According to r²SCAN+U, LiY5Mo2O12 (space group Cm) has a largest spin moment within a sphere of 0.92 μB and a best other order less best altermagnet of -1.8 meV per magnetic atom.

At the r2SCAN level, Ba2Mn2S5 (space group C2/m, monoclinic) shows a largest spin moment within a sphere of 3.51 μB.

According to r2SCAN, CoRh6Ga (space group C2/m) has a largest spin moment within a sphere of 2.16 μB.

At the r2SCAN level, Ti4FeIr3 (space group I4/mmm, tetragonal) shows a largest spin moment within a sphere of 2.31 μB.

According to r²SCAN+rVV10, Ba2AgUS5 (space group Cmc21, orthorhombic) has a largest spin moment within a sphere of 1.21 μB.

At the r²SCAN+U level, Mg2FeV3O11 (space group P-1) shows a largest spin moment within a sphere of 3.99 μB.

According to r²SCAN+U, MnWO4 (space group C2/c) has a largest spin moment within a sphere of 4.13 μB and a best other order less best altermagnet of -2.2 meV per magnetic atom. Experiment gives MnWO4 (P2/c) an ordered moment of 4.42 μB (for Mn).

According to r2SCAN, SrFeAl11 (space group C2/m, monoclinic) has a largest spin moment within a sphere of 1.96 μB.

At the r²SCAN+rVV10 level, FrCeSe2 (space group R-3m, rhombohedral) shows a largest spin moment within a sphere of 1.02 μB.

At the r2SCAN level, Li5US5 (space group C2/m, monoclinic) shows a largest spin moment within a sphere of 1.17 μB.

At the r2SCAN level, CaMnPH (space group P4/nmm, tetragonal) shows a largest spin moment within a sphere of 3.58 μB.

At the r2SCAN level, TiFeRh2 (space group P4/mmm, tetragonal) shows a largest spin moment within a sphere of 3.21 μB.

At the r²SCAN+U level, NaPuBr6 (space group R-3, rhombohedral) shows a largest spin moment within a sphere of 3.74 μB.

According to r2SCAN, VNiPt6 (space group P4/mmm, tetragonal) has a largest spin moment within a sphere of 1.27 μB.

At the r2SCAN level, rhombohedral EuOF shows a largest spin moment within a sphere of 5.96 μB.

At the r2SCAN level, Sc2PaMoO8 (space group Cmmm, orthorhombic) shows a largest spin moment within a sphere of 0.47 μB.